Computed values

amorphous InGaZnO4 of low density (5.53 g/cm³), O atom (neighbours Ga at 1.82 Å (which has 4 O), Zn at 2.02 Å (5 O), In at 2.08 Å (5 O); 2.38 Å from the defect) at an O vacancy (charge +2; the missing O was bonded to 1 In and 2 Ga; nearest metals In at 2.3 Å, Ga at 2.5 Å, Zn at 2.9 Å, Ga at 3.1 Å and Ga at 3.5 Å); r2SCAN with half a core hole (remark: such values missed their lab check; a learned potential made the glass); O K-edge XAS onset shift vs. the same atom in the defect-free structure: -0.02 eV; O K-edge absorption centroid shift relative to the same atom without the defect: -0.13 eV